1. Rb7Pt6Sb4 (R-3m, #166): r2SCAN+rVV10 total magnetic moment per atom 0.0 μ_B/atom
2. RbLuHgF6 (P-6, #174): HSE computed smallest direct gap 5.31 eV
3. Lu2NCl3 (P2_1/m, #11): HSE computed band-gap energy 4.4 eV
4. NbVO3(OH) (Cc, #9): r2SCAN+rVV10 volume per atom 10 Å^3/atom